Simulation summary

Formula	Method	new W–H bond length in the first product [Å]	MBO of the newly formed W–H bond in product 1	Hirshfeld atomic charge of tungsten in product 1 [e]	r_Ge–F (new bond in product 2) [Å]	Mayer bond order of the second product's new germanium–fluorine bond	Charge on the germanium centre in the second product by Hirshfeld partitioning [e]
ligand redistribution WOF₄(g) + GeH₄(g) → WH(O)F₃(g) + GeH₃F(g)	ωB97X-D3(BJ)	1.71	0.94	0.90	1.75	0.92	0.41